According to DFT-PBE, Sc3Hf2ZrFeTe2 in Amm2 has a mean distance from Hf to its 2 nearest neighbours of 2.571 Å.